First-principles data

1. orthorhombic CoRaO₂Cl (Cmcm): r2SCAN+U mass per unit volume 5.29 g/cm³, energy of formation including the spin-orbit interaction -2.070 eV atom⁻¹
2. monoclinic ordered In₀.₃Ga₀.₇ (C2/m): r²SCAN mass per unit volume 6.53 g/cm³
3. AgSbSe2 (C2/c): r2SCAN+rVV10 mass per unit volume 6.52 g/cm³; vs experiment: AgSbSe2 (halite, Fm-3m): density 6.6 g/cm³
4. tetragonal Al₅Co₄Ti (P4/mmm): r²SCAN mass per unit volume 5.66 g/cm³
5. monoclinic NpBaLiO₅ (C2/c): r²SCAN mass per unit volume 5.95 g/cm³
6. tetragonal NiSmSb₂ (P4/nmm): r²SCAN mass per unit volume 8.18 g/cm³
7. BaZnAl (Cmcm): r2SCAN+rVV10 (remark: elastically unstable) mass per unit volume 4.14 g/cm³
8. ZnRe2O8 (P-3m1): r2SCAN+rVV10 mass per unit volume 5.54 g/cm³; vs experiment: ZnRe2O8 (phase not stated): density 5.46 g/cm³
9. orthorhombic RuTaS₄ (Amm2): r2SCAN+rVV10 (remark: elastically unstable) mass per unit volume 6.11 g/cm³
10. triclinic C₃₄H₂₀CaO₈ (P-1): r2SCAN+rVV10 mass per unit volume 1.22 g/cm³
11. tetragonal In₂Mg₄Ca (P4₂/mnm): r²SCAN (remark: elastically unstable) mass per unit volume 3.46 g/cm³
12. Zn5Ga8Al (I-4): r²SCAN mass per unit volume 6.26 g/cm³